With r²SCAN+rVV10, we obtain for an inhibitor layer of ethanol (bound by EtOH + OH* → C2H5O* + H2O) on a-Ta2O5 with a surface OH coverage of 4.7 per nm² (1.27 nm² surface unit cell, packing density 0.8 molecules/nm²) (remark: one patch of a glass that a learned potential made; the slab has a lower form) an average O-Ta distance in the surface bonds of 1.86 angstrom, a mean Bader charge of the largest adsorbed fragment of a molecule of -0.52 e and a difference in cell dipole moment, inhibited minus uninhibited surface (positive if its positive end points outward) of 0.02 e Å.